Simulation summary

- SrAg2GeS4 [I222]: r2SCAN ρ_calc 4.62 g/cc, energy relative to competing phases -25 meV atom⁻¹, E_coh 3.78 eV atom⁻¹ [experiment: SrAg2GeS4 (tetragonal, I-42m): density = 4.688 g/cm³ (calculated from X-ray cell)]
- HfNb2AlC2 [P6_3/mmc]: r2SCAN ρ_calc 8.28 g/cc, E_coh 7.10 eV atom⁻¹, DOS(EF) 0.254 per eV per atom
- Lu4SbAs3 [Pm-3m]: r²SCAN+rVV10 ρ_calc 9.02 g/cc, energy relative to competing phases 53 meV atom⁻¹, E_coh 5.31 eV atom⁻¹, DOS(EF) 0.08 per eV per atom
- PbVO4 [Pnnm]: r²SCAN+U ρ_calc 5.60 g/cc, energy relative to competing phases 55 meV atom⁻¹